First-principles data

* gaseous Se(OEt)2, name: diethoxoselenium: ωB97M-V//ωB97X-D3(BJ) cation relaxation energy (E$_{relaxed}$ − E$_{neutral}$ geometry) -0.47 eV
* low-density amorphous InGaZnO$_{4}$ (5.24 g/cm³), O atom (bonded to 2 In, 1 Ga and 1 Zn at 1.84 to 2.40 Å), pristine, quenched model 2: r²SCAN with semicore states (remark: such values missed their lab check; a learned potential made the glass) C_Q(¹⁷O) -3.25 MHz
* SiH$_{4}$(ads) → SiH$_{3}$(ads) + H(ads) on TiSi$_{2}$(111) (C54 phase, Si termination, Ti precoverage 17.6 nm⁻²), cell cross-section 1.36 nm^2: harmonic transition-state theory on r²SCAN+rVV10//rev-vdW-DF2 (remark: the same calculation in rev-vdW-DF2 missed its lab check on clean surfaces' barriers; the program warned about an electronic state; an adsorbed state may be short-lived; the saddle is mainly another motion than the bond's breaking) log10 k$_{b}$ (s⁻¹ per site, unit coverages) at 300 °C -10.2
* bare Co(0001) surface, reaction C6H6N* + H2O → aniline + OH* at a full inhibitor layer of aniline (bound by aniline → C6H6N* + ½ H2; 2.0 per nm²), simulation cell cross-section 1.47 nm²: r²SCAN+rVV10 (remark: this method missed its lab check on layers' densities and losses; an unconfirmed saddle; the reference surface isn't in its lowest form; the saddle covers only part of the step; the top comes before the co-reactant splits) transition-state level, with the zero of energy at the separated reactants -0.39 eV
* α-Al2O3 (space group R-3c), interstitial N, charge -1: r2SCAN (remark: such values missed their lab check) initial-state O 1s BE shift vs. pristine bulk (one atom at 2.9 Å from the defect center, lower-valued of 2 distinct environments there) -0.45 eV, initial-state O 1s core-level binding energy shift relative to the pristine crystal, averaged over 2 atoms at 2.9 Å from the defect center (higher value of 2 inequivalent site types at that distance) -0.35 eV, initial-state O 1s core-level binding energy shift relative to the pristine crystal for an atom 3.1 Å from the defect center -0.63 eV, initial-state O 1s core-level binding energy shift relative to the pristine crystal for an atom 3.3 Å from the defect center -0.60 eV, initial-state O 1s core-level binding energy shift relative to the pristine crystal for an atom 3.5 Å from the defect center -0.82 eV
* amorphous Si$_{3}$N$_{4}$, surface groups: 4.3 NH$_{2}$/nm² + 4.3 NH/nm², reaction N-H* + HfCp2Cl2 → N-Hf(C5H5)2Cl* + HCl (HfCp2Cl2 = dichlorobis(cyclopentadienyl)hafnium), 1.16 nm² slab cell, gas phase at 10 Pa: transition-state theory on HSE06-D3(BJ)//r²SCAN+rVV10 (remark: r2SCAN+rVV10 missed its lab check on sticking probabilities; its edge-sharing tetrahedra may be unusually reactive; one patch of a glass that a learned potential made; the adsorbed and transition states count from slightly different forms of the surface; the adsorbed by-product has given its proton to another atom; the slab has a lower form) lg(r$_{net}$ / s⁻¹) per site, competing pathways excluded, T = 150 °C -2.0, lg(r$_{net}$ / s⁻¹) per site, competing pathways excluded, T = 250 °C -1.4, lg(r$_{net}$ / s⁻¹) per site, competing pathways excluded, T = 350 °C -1.2, lg(r$_{net}$ / s⁻¹) per site, competing pathways excluded, T = 450 °C -1.2
* a free-standing (100) film of 8 cation layers cut from tetragonal (P42/nmc) ZrO2, indexed on a 3.6 × 3.6 × 5.2 Å cell, with 5 H2O taken up on each face per 37 Å² cell: one-shot HSE06 on r²SCAN+rVV10 orbitals and geometries (remark: the same calculation in r2SCAN+rVV10 missed its lab check) γ$_{surf}$ (mean of both faces, relative to the crystal and free H2O at 0 K) -0.56 J/m²
* H-covered Si(110) surface, apart from the reacting sites, reaction Si2H6(g) → Si2H5* + H* (dissociative adsorption) at two bonded surface atoms (bare Ge and bare Ge), periodic surface cell, 1.25 nm²: transition-state theory on RPBE//r²SCAN+rVV10 (remark: r2SCAN+rVV10 missed its lab check on barriers) base-10 logarithm of the per-site rate (s⁻¹, per free site) of barrier crossing from the gas at 1 Torr and 400 °C -5.8, base-10 logarithm of the per-site rate (s⁻¹, per free site) of barrier crossing from the gas at 1 Torr and 600 °C -4.0, base-10 logarithm of the per-site rate (s⁻¹, per free site) of barrier crossing from the gas at 1 Torr and 800 °C -2.9, base-10 logarithm of the per-site rate (s⁻¹, per free site) of barrier crossing from the gas at 1 Torr and 1000 °C -2.0
* P21/c monoclinic phase of ZrO$_{2}$ with Gd dopants on 3.12% of cation sites and Ta co-dopants on 3.12%, unstressed, disorder represented by a single Zr$_{30}$GdTaO$_{64}$ quasirandom cell: r²SCAN+rVV10 (remark: not checked against measurements) Hill-averaged bulk modulus 164 GPa, G$_{VRH}$ 92 GPa
* ZrO$_{2}$ (polar orthorhombic, Pca2_1) co-doped with Y on 3.12% and Sc on 3.12% of cation sites, with charge-compensating vacancies on 1.56% of the O sublattice, zero stress, single Zr$_{30}$YScO$_{63}$ SQS, single domain, axis 1 ∥ long axis, axis 3 ∥ P (fluorite reference): r²SCAN+rVV10 piezoelectric tensor component e33 at fixed internal coordinates 0.62 C/m², internal-relaxation part of the piezoelectric stress coefficient e33 -2.07 C/m², clamped-ion elastic stiffness C33 418 GPa
* Si, Ge at a substitutional site paired with a C interstitial defect, charge -1, spin 1/2, about Cs symmetry, nucleus: Si with 4 Si at 2.36 to 2.43 Å, 5.72 Å from the atom with the most spin: HSE06 (remark: the isotropic part lacks core polarization) isotropic hyperfine constant a(²⁹Si) -71.9 MHz, b(²⁹Si) (A∥ = a + 2b) -3.73 MHz
* Mo(110) + 3.6 Cl nm⁻² (terrace), etch step *MoCl + *Cl → MoCl2(g) (the Mo is an adatom, and takes Cl from the terrace), 1.12 nm^2 surface supercell: RPBE//r²SCAN+rVV10 (remark: not checked against measurements; the open-shell product is less sure) reaction energy including product desorption 4.22 eV, product desorption energy 4.22 eV, desorption energy of the gas-phase product from its most stable adsorbed configuration found 4.54 eV
* N$_{2}$H$_{4}$ on Cl-precovered Ru(0001) (6.9 Cl/nm²), cell cross-section 1.02 nm^2: rev-vdW-DF2 shortest N-Ru distance (adsorbate N, surface Ru) 2.16 angstrom, r(N–H) within the adsorbate 1.03 angstrom, N–N bond length in the adsorbate 1.46 angstrom
* α-cristobalite SiO2(101) with 4.9 single silanols per nm², reaction O-SiH2(NEt2)* → O-SiH3* + EtN=CHMe (β-hydride elimination; following O-H* + SiH2(NEt2)2 → O-SiH2(NEt2)* + HNEt2; the grafted Si is bonded to one O of the surface), 1.63 nm² cell: r²SCAN+rVV10 (remark: not checked against measurements) ΔE$_{rxn}$ (separated products) 2.17 eV, reaction energy to infinitely separated products (best site among those sampled) 2.12 eV, ΔE$_{rxn}$ (adsorbed products, before desorption) 1.40 eV, desorption energy of the gaseous product 0.77 eV
* gas-phase reaction BH2N(CH3)2 → BH2NCH3 + CH3: r²SCAN-D4//PBE0-D3(BJ) (remark: not checked against measurements) heat of reaction, ΔH, at 298 K 327.3 kJ mol⁻¹
* diamond (C), N at a substitutional site, electrically neutral, paramagnetic with 1 unpaired e⁻: r²SCAN + T-matrix and Boltzmann transport (remark: this method missed its lab check; leaves out scattering by the defect's spin or reorientation) phonon thermal conductivity at 300 K and a defect density of 1 × 10¹⁷ cm⁻³ 2340 W/m·K, lattice component of the thermal conductivity at 300 K with 1 × 10¹⁸ defects per cm³ 2290 W/m·K, phonon thermal conductivity at 300 K and a defect density of 1 × 10¹⁹ cm⁻³ 1970 W/m·K, lattice thermal conductivity κ$_{L}$ (300 K, 1e20 defects/cm³) 1110 W/m·K, lattice thermal conductivity κ$_{L}$ (300 K, 1e21 defects/cm³) 466 W/m·K
* gaseous CCl3Br, name: bromotrichloromethane: ωB97M-V//ωB97X-D3(BJ) C 2p component of the MO hosting the attached electron after geometry relaxation of the anion 36 %, Cl 3p component of the MO hosting the attached electron after geometry relaxation of the anion 26 %, Br 4p component of the MO hosting the attached electron after geometry relaxation of the anion 18 %, C 2s component of the MO hosting the attached electron after geometry relaxation of the anion 13 %, fraction of the excess-electron orbital not spanned by the occupied free-atom shells at the anion equilibrium geometry 6 %, RMS radius of the excess-electron orbital in the relaxed anion 2.0 angstrom
* substitutional Cl at the O site in a-InGaZnO with In:Ga:Zn = 3:1:1, parent site O, CN = 3: Ga (1.83 Å), In (2.07 Å), In (2.20 Å): HSE06 (relaxed in HSE06) (remark: a learned potential made the glass; not checked against measurements; one site in one model; includes a lasting rearrangement of the glass) trap depth E$_{c}$ − E$_{t}$ (+/−) -0.89 eV
* gas-phase reaction Zn(dmap)2 → Zn(dmap) + dmap, dmap: 1-dimethylamino-2-propoxo: r²SCAN-D4//PBE0-D3(BJ) (remark: not checked against measurements) DH_298 (bond dissociation enthalpy) 374.6 kJ mol⁻¹
* free-standing (010) slab of polar orthorhombic (Pca21) HfO$_{2}$ with 4 cation layers, polarization along c, H$_{2}$O adsorbed on both sides, 2 per side per 26 Å² surface cell: one-shot HSE06 on r²SCAN+rVV10 orbitals and geometries (remark: the same calculation in r2SCAN+rVV10 missed its lab check) γ$_{surf}$ (mean of both faces, relative to the crystal and free H2O at 0 K) -0.07 J/m², integral adsorption energy per H$_{2}$O, starting from the uncovered film (negative for exothermic uptake) -1.633 eV
* cubic W (space group Im$\bar{3}$m), under uniaxial tension along [211], all other stress components relaxed: r2SCAN true tensile stress at 1% strain 4.09 GPa, true tensile stress at 2.5% strain 9.51 GPa, true tensile stress at 5% strain 17.0 GPa, true tensile stress at 7.5% strain 23.0 GPa, true tensile stress at 10% strain 26.9 GPa, true tensile stress at 12.5% strain 29.8 GPa
* S adatom on clean TiN(100), coverage of 0.86 × 10¹⁴ cm⁻²: r²SCAN+rVV10 (remark: a bond of the surface opens) shortest adsorbate–surface S–Ti distance 2.14 angstrom
* gas-phase dissociation GeMeI3 → GeI3 + CH3: ωB97M-V//ωB97X-D3(BJ) (remark: not checked against measurements) D_0 2.98 eV
* 4H-CSi (space group P6$_{3}$mc), Ge on the C site, 4H structure, h site of the C sublattice, defect charge +1, 1 unpaired e⁻, 1 × 10^20 defects per cm³, scattering by free carriers omitted, mean over directions: HSE06 (partly with r²SCAN force constants) + T-matrix and Boltzmann transport (remark: the same calculation in r2SCAN missed its lab check on dopants that give free carriers; the defect's scattering is probably a little low; leaves out scattering by the defect's spin or reorientation; rough, as its electronic state depends on the k-points; the force constants are rough) lattice thermal conductivity κ$_{L}$ at 300 K including only the force-constant perturbation of the defect 182 W/m·K
* Cu in place of one Al atom 4.2 Å below the Al/Ni-terminated NiAl(110) surface: rev-vdW-DF2 (remark: this method missed its lab check on pure metals) reaction energy ΔE for host + Cu(s) → Cu-substituted host + Al(s) 1.08 eV
* reaction ZnHBr(g) → ZnBr(g) + H(g): PBE0-D3(BJ)//ωB97X-D3(BJ) (remark: not checked against measurements) D_0 3.18 eV
* bare Pt(111), HfCl4 adsorbed on a full inhibitor layer of 3-hexyne (bound by hexyne → C6H9* + ½ H2; 3.0 per nm²), less one molecule per cell,, 1.67 nm² cell, gas at 10 Pa: transition-state theory on r²SCAN+rVV10 (remark: not checked against measurements; with estimated vibrations) log10 of the equilibrium fractional coverage by the intact molecule at 250 °C, ignoring reactions 0.0
* free-standing (001) slab of polar orthorhombic (Pca21) Hf$_{0.5}$Zr$_{0.5}$O$_{2}$ with 6 cation layers, polar axis ∥ c, alternating Hf/Zr planes, 2 HF added per face per 26 Å², +/− faces from as-cut P: LDA on r²SCAN+rVV10 geometries (remark: not checked against measurements; the film left that phase as it relaxed, and what it became depends on the search) surface excess energy per unit area relative to the parent crystal and gaseous HF at 0 K, averaged over both sides -1.293 J/m², E$_{rel}$ w.r.t. monoclinic P21/c bulk and HF(g) at 0 K -311.7 meV per cation
* hexafluoroacetylacetone (enol) adsorbed on bare anatase TiO2(101), molecular adsorption, coverage 0.86 nm⁻²: r²SCAN+rVV10 (remark: at best metastable, as a reacted form is lower in r2SCAN+rVV10) net Bader charge of the adsorbate -0.12 e, change in vacuum level on adsorption 0.07 eV
* HF adsorbed on the Si-terminated (10$\bar{1}$1) surface of hexagonal MoSi$_{2}$: detailed balance with unit sticking on r²SCAN+rVV10//rev-vdW-DF2 (remark: the same calculation in rev-vdW-DF2 missed its lab check on binding energies) lg(k$_{des}$/s⁻¹) at T = 200 °C 11.3, lg(k$_{des}$/s⁻¹) at T = 300 °C 11.7, lg(k$_{des}$/s⁻¹) at T = 400 °C 11.9
* pseudomorphic Zn on Pd(100), 3 monolayers: r²SCAN+rVV10 (remark: the program warned about an electronic state; the slab's magnetism may be an artefact) workfunction 4.36 eV, d$_{min}$ between first-ML atoms and substrate Pd 2.58 angstrom, first-layer Bader charge per atom 0.30 e, magnitude of the topmost atomic layer's Hirshfeld magnetic moment per atom (spin only) 0.00 μB
* [Cd(C$_{3}$H$_{4}$N$_{2}$)(H$_{2}$O)$_{5}$]²⁺(aq), octahedral, singlet, ligand bound by 1 ring N, protonated at ring N; ligand, in any protonation state: imidazole: B3LYP-D4/C-PCM with no outer waters harmonic frequency of the highest-energy normal mode 3830 cm⁻¹